DFT results

[DFT (r2SCAN)] TlPF6 [R-3]: energy offset between the first and second valence bands = 0.88 eV